First-principles data

## amorphous InGaZnO4, O atom (of a hydroxyl; neighbours Ga at 2.01 Å (which has 5 O), In at 2.18 Å (4 O); H at 0.986 Å; 0.99 Å from the defect) at interstitial H (charge -1; as a hydroxyl; nearest metals Zn at 2.3 Å, Ga at 2.3 Å, In at 2.6 Å, Ga at 2.7 Å and Ga at 3.2 Å)
r2SCAN ΔSCF results
remark: a learned potential made the glass; it may ionize in a larger cell; metals trap two of the electrons, and in HSE06 such forms are almost never as stable as charge +1; includes a lasting rearrangement of the glass; without the cell's charged background, about 0.2 eV higher per unit of positive charge
O 1s core-level shift (CLS) from the mean O binding energy in the pristine film: 0.87 eV

## α-quartz SiO₂ (P3₂21, #154), Si self-interstitial (Siᵢ), charge state +4, C1 symmetry
r²SCAN results
remark: further local modes may be missing
⟨d(Si–O)⟩ over 2 O neighbors of the defect Si: 1.575 Å
total magnetic moment (spin contribution): 0 μ_B